Simulation summary

At the PBEsol on r2SCAN geometries level, a beryllium-for-ruthenium substitution (BeRu) in ruthenium aluminide (RuAl) (Pm3̄m) (chemical-potential range limited by precipitation of the pure elements or by vacancies forming spontaneously, without other compounds as competing phases) (remark: not checked against measurements) shows a solution energy (Ru-rich, Be from bulk Be) of 0.86 eV and a solution energy (Al-rich, Be from bulk Be) of -0.39 eV. At the DFT (r2SCAN) level, a Zn atom (bonded to 4 O; 3.88 Å from the defect) at an O vacancy with one H 2.2 Å away (charge -1; as H on metal; the missing O was bonded to 2 Ga and 1 Zn; the metals nearest to the vacant site are Ga at 1.6 Å, Ga at 1.6 Å, Zn at 2.1 Å, Ga at 3.2 Å and Zn at 3.4 Å) in non-crystalline InGaZnO₄ formed by cooling at 3 kelvin per picosecond (remark: such values missed their lab check; a learned potential made the glass; metals trap two of the electrons, and in HSE06 such forms are almost never as stable as charge +1) shows a quadrupole coupling C_Q of ⁶⁷Zn of 35.2 MHz and a field-gradient asymmetry η of 0.50. According to RPBE//rev-vdW-DF2, the reaction SiH3CH3* → SiH2CH3* + H* on Si-terminated CoSi2(111) precovered with 3.4 acac per nm² (1.49 nm² cell, acac: acetylacetonate) (remark: the layer has a lower arrangement that the search missed) has an energy of the transition state relative to the gas-phase reactant of 2.43 eV. At the harmonic transition-state theory on RPBE//rev-vdW-DF2 level, the reaction Ni(acac)2* → Ni(acac)* + acac* on Ni/Si-terminated NiSi(111) precovered with 2.6 Si per nm² (1.54 nm² cell, acac: acetylacetonate) (remark: DFT didn't follow the whole path; may be too fast, as any rise to the separated fragments isn't counted) shows a log10 of the reaction probability per collision from the gas (300 °C) of -12.1. According to HSE06 ΔSCF on r2SCAN geometries, a hydroxyl's O at interstitial H (charge -1; with two electrons trapped on metals) in amorphous Ga-Zn mixed oxide with a molar Ga-to-Zn ratio of 1:2 (remark: a learned potential made the glass; without the cell's charged background, about 0.2 eV higher per unit of positive charge; some sites may ionize in a larger cell; some sites aren't minima in HSE06; most sites include a lasting rearrangement of the glass; most sites are probably less stable than at charge +1) has a core-level O 1s binding-energy shift (relative to its element's mean in the defect-free film, mean over 32 sites) of 1.02 eV, a core-level O 1s binding-energy shift (relative to its element's mean in the defect-free film, lowest of 32 sites) of -0.01 eV, a core-level O 1s binding-energy shift (relative to its element's mean in the defect-free film, highest of 32 sites) of 2.43 eV, a core-level O 1s binding-energy shift (relative to its element's mean in the defect-free film, mean over the 3 sites where it's bonded to 2 Ga) of 1.30 eV, a core-level O 1s binding-energy shift (relative to its element's mean in the defect-free film, mean over the 5 sites where it's bonded to 1 Ga and 1 Zn) of 1.22 eV and a core-level O 1s binding-energy shift (relative to its element's mean in the defect-free film, mean over the 10 sites where it's bonded to 1 Ga and 2 Zn) of 1.22 eV. According to LAK on r2SCAN geometries, C-substituted InAlP₂ (P-4m2, 6.25% of Al atoms replaced, dopant density 6.8×10²⁰ cm⁻³) (ordered (non-random) alloy, ordered array of neutral dopants, undoped-host r2SCAN cell, site point group Cs, SOC off) (remark: not checked against measurements; another form is close in energy, and other methods may prefer it) has a theoretical mean energy of the lowest majority-spin impurity band in the gap (above the valence band edge) of 0.41 eV, a theoretical bottom of the lowest majority-spin impurity band in the gap (above the valence band edge) of 0.30 eV, a theoretical top of the lowest majority-spin impurity band in the gap (above the valence band edge) of 0.49 eV, a filling of the lowest majority-spin impurity band in the gap of 100 %, a share on C of the lowest majority-spin impurity band in the gap of 31 % and a share on C's neighbors of the lowest majority-spin impurity band in the gap of 26 %. According to TASK on r2SCAN geometries, Be-substituted InAlP₂ (P-4m2, 3.12% of Al atoms replaced, dopant density 3.4×10²⁰ cm⁻³) (chemically ordered alloy, periodic neutral impurities, r2SCAN lattice of the undoped host, spin-orbit coupling neglected) (remark: not checked against measurements) has a band velocity relative to the undoped band's (corrected for the array's band folding, at the Fermi surface) of 1, a spectral weight kept by the unfolded band (at the Fermi surface) of 93 %, a share of the band on Be (at the Fermi surface) of 0.4 % and a share of the band on the replaced atom before doping (at the Fermi surface) of 0.2 %. At the DFT (r2SCAN) level, titanium dioxide (TiO₂) (P4₂/mnm) (rutile type, shear system (001)[010], other stress components held at zero) (remark: past the first instability in r2SCAN) shows a volume change (at 24.5% shear strain) of -1.6 %, a volume change (at 28% shear strain) of -2.3 %, a volume change (at 31.5% shear strain) of -3.7 % and a volume change (at 33.2% shear strain) of -5.1 %. At the DFT (r2SCAN) level, Si_i at the 90° C-core Shockley partial in the basal plane of silicon carbide (SiC) (P6₃mc) (4H polytype, Burgers vector 1/3⟨1-100⟩, line along ⟨11-20⟩, glide plane (0001), core structure: glide set, with the single-period reconstruction, one defect per 12.3 Å of line) (remark: this method missed its lab check in Si; may include the metastable core's own relaxation) shows a binding energy to the dislocation (positive if they attract, Fermi level at mid-gap, charge 0 at the core and +2 in the bulk) of 6.44 eV, a binding energy to the dislocation (positive if they attract, charge +1) of 7.02 eV and a binding energy to the dislocation (positive if they attract, charge 0) of 7.44 eV. At the r2SCAN on r2SCAN+rVV10 geometries level, an S atom (in SH; bonded to H, and to In of the surface) of the adsorbed product of the step H2S → SH* + H* (H2S dissociates at a bond to H) on clean (110) surface of InP (surface coverage 0.68 nm⁻²) (remark: the product may have lower forms) shows a Bader charge of S (ground state) of -0.44 e, a Bader charge of S (with the core hole, counting its charge) of -0.28 e and an adsorbate's gain of Bader electrons with the core hole (which overstates the charge transfer) of 0.43. At the r2SCAN+rVV10 level, the reaction Si-O + HBr → Si-Br + H-O of one molecule with one Si-O bond in non-crystalline Si₄O₅N₂ (with the unreacted molecule next to a single site chosen for low TS energy (bond length 1.62 Å, attacked Si bound to 2 O and 2 N, leaving O bound to 2 Si at 132° to the bond)) (remark: a learned potential made the glass) shows a distance from the attacked Si to the leaving O of 1.63 Å, a distance from the attacked Si to the molecule's Br of 3.54 Å, a distance from the molecule's Br to the transferred H of 1.44 Å and a distance from the leaving O to the transferred H of 3.05 Å. According to DFT (r2SCAN), an O atom (bonded to 4 In; 3.65 Å from the defect) at interstitial H (charge +1; as a hydroxyl; nearest metals Zn at 2.4 Å, In at 2.6 Å, Zn at 2.8 Å, In at 2.9 Å and In at 2.9 Å) in amorphous In-Zn mixed oxide with a molar In-to-Zn ratio of 2:1 (remark: not checked against measurements; a learned potential made the glass; without the cell's charged background, about 0.2 eV higher per unit of positive charge; with the core hole its sign may differ) has an initial-state O 1s binding-energy shift (relative to its element's mean in the defect-free film) of -0.43 eV and an initial-state O 1s binding-energy shift (relative to the same atom without the defect) of 0.09 eV. According to r2SCAN+rVV10//rev-vdW-DF2, the reaction SiH₂I₂* → SiH₂I* + I* on Si-terminated IrSi(011) (axes b < a < c) precovered with 7.6 Si per nm² (periodic surface cell of 1.57 square nanometres) (remark: the same calculation in rev-vdW-DF2 missed its lab check on clean surfaces' barriers; the surface itself rearranges; DFT didn't follow the whole path) has a reverse activation barrier from the separately adsorbed products of 1.39 eV. At the DFT (r2SCAN) level, polar orthorhombic (Pca21) Hf0.25Zr0.75O2 with Ba on 6.25% of the cation sites and compensating vacancies on 3.12% of the O sites (stress-free, one quasi-random Zr23Hf7Ba2O62 cell, lowest unconstrained path found for polarization reversal in 32 formula units) (remark: not checked against measurements) shows a switching barrier of 27.4 meV per formula unit. At the r2SCAN+rVV10 level, Zn-substituted rocksalt CaO (4 Zn_Ca per 16-f.u. cell) (one quasi-random structure, cell and atomic positions fully optimized) (remark: not checked against measurements) shows an energy relative to 0.75 rock-salt CaO + 0.25 wurtzite ZnO of 137.0 meV per formula unit. At the G0W0@ωB97X-D3(BJ)//ωB97X-D3(BJ) level, gaseous HfCl3(NMe2) (name: trichloro(dimethylamido)hafnium) (remark: not checked against measurements) shows a binding energy of occupied level 13 (counted from the highest, with levels of like energy grouped) of 16.2 eV, a binding energy of occupied level 14 (counted from the highest, with levels of like energy grouped) of 16.6 eV, a binding energy of occupied level 15 (counted from the highest, with levels of like energy grouped) of 20.7 eV, a binding energy of occupied level 16 (counted from the highest, with levels of like energy grouped) of 23.7 eV, a binding energy of occupied level 17 (counted from the highest, with levels of like energy grouped) of 24.5 eV and a binding energy of occupied level 18 (counted from the highest, with levels of like energy grouped) of 28.0 eV.